Computed values

When a surface O atom (bonded to H and Si; accepting an H bond from O, donating an H bond to O; 0.3 Å below the surface's top heavy atom; one of 5 alike) of α-quartz SiO2(10-10) with 7.6 vicinal silanols per nm² is calculated with r²SCAN ΔSCF on r²SCAN+rVV10 geometries (remark: its lab check passed, but had no case like this), the O 1s BE (vs. E_vac, one-point calibration to experiment) is 538.90 eV, the XPS chemical shift of O 1s from the substrate component is 0.79 eV, the O 1s core-level shift excluding final-state screening, relative to the same line of the substrate is 0.30 eV and the relaxation contribution to the O 1s chemical shift with respect to the substrate peak is 0.49 eV.

When a surface O atom (bonded to 2 Hf; accepting an H bond from O; 0.3 Å below the surface's top heavy atom; one of 4 alike) of hydroxylated monoclinic HfO2(001), with 7.6 bridging OH per nm² is calculated with HSE06 ΔSCF on r²SCAN+rVV10 geometries (remark: its lab check passed, but had no case like this), the O 1s BE (vs. E_vac, one-point calibration to experiment) is 534.66 eV and the XPS chemical shift of O 1s from the substrate component is -0.66 eV.

We ran r²SCAN ΔSCF on r²SCAN+rVV10 geometries on a surface O atom (bonded to H and 2 Al; donating an H bond to O; 2.5 Å below the adsorbate-free surface's top heavy atom) beside reacted SiHCl3 (split into Cl2H2OSi (with OH from the slab, with no bond to the surface) and Cl (on Al)) on amorphous Al2O3 with 7.2 OH groups/nm² (adsorption density 0.90 nm⁻²) (remark: its lab check passed, but had no case like this; one small patch, and a learned potential made the glass; the surface is metastable, as it has a lower form; other products may be lower) and found that its EB(O 1s) (adsorbate-free surface E_vac = 0, calibrated to one experimental line) is 537.79 eV, its XPS chemical shift of O 1s from the substrate component is 1.76 eV, its O 1s core-level shift excluding final-state screening, relative to the same line of the substrate is 1.19 eV and its relaxation contribution to the O 1s chemical shift with respect to the substrate peak is 0.57 eV.

We ran HSE06 ΔSCF on r²SCAN+rVV10 geometries on an O atom (bonded to H and C, and to Ge of the surface) of intact adsorbed EtOH on bare Ge(100), with buckled dimers (p(2×2)) (coverage 0.78 per nm²) and found that its EB(O 1s) (adsorbate-free surface E_vac = 0, calibrated to one experimental line) is 538.80 eV.